Simulation summary

At the r2SCAN+rVV10//rev-vdW-DF2 level, the reaction RuCp2(g) + 45/4 O2(g) → Ru(s) + 10 CO2(g) + 5/2 H2(g) + 5/2 H2O(g) (remark: this method missed its lab check, putting depositions too far uphill) shows a reaction energy from total electronic energies of -45.98 eV, a reaction free energy at 200 °C with each gas at 1 bar of -47.53 eV, a reaction free energy at 300 °C with each gas at 1 bar of -47.83 eV and a reaction free energy at 400 °C with each gas at 1 bar of -48.15 eV.